1. cubic Ag₃Te [Pm3̄m, #221]: rev-vdW-DF2 (remark: doubtful) density of electronic states g(E) within roughly 0.4 eV on either side of the Fermi level 0.230 states/eV per atom